Computed values

r2SCAN on r2SCAN+rVV10 geometries run on clean GaAs(110), S atom (in F3S, which has no bond to the surface; bonded to 3 F) of reacted SF6 (split into F3S (with no bond to the surface) and 3 × F (on Ga)), 0.74 nm⁻² coverage (remark: other products may be lower; less sure, as electrons probably drifted into a level that the hole pulls down; a charge-transfer final state, so the main line may lie higher) finished: final-state partial charge on S from Bader analysis, including the charge of the core hole = 2.04 e, increase in the adsorbate's Bader electron population with the core hole (an overestimate of the charge transfer) = 0.75
r²SCAN run on an extra S atom in amorphous WN, in one cell, at the highest saddle of the easiest endless path, with nearby atoms N 2.31, W 2.33, W 2.36, N 2.39, W 2.42, N 2.57, N 2.59, W 2.64, W 2.84 Å away (remark: a learned potential made the glass) finished: q_Bader(S) = -0.74 e, approximate V̄_S per atom = 15.7 Å^3, largest shift in a host atom's position (one nitrogen atom) = 0.87 Å
r²SCAN run on RhSi (Pnma), sulfur trapped by the rhodium vacancy, S coordinated by 4 Si and 1 Rh finished: S Bader charge = -1.27 e, Bader atomic volume of sulfur = 17.8 Å^3
r²SCAN run on 2H-WS₂ (P6₃/mmc), Ta replacing W next to N replacing S (TaW–NS), 2H phase, at the experimental lattice parameters, q = 0 finished: average Bader charge of 2 S atoms 4.0 Å from the defect center = -0.69 e, QTAIM charge of a single W atom 4.1 Å away from the defect centre = 1.37 e